Task: estimate the ωB97M-V//ωB97X-D3(BJ) result for the gas-phase dissociation SiMe3(O2CH) → SiMe3 + O2CH (remark: not checked against measurements).
Answer: energy required to break the bond at T = 0 K 5.50 eV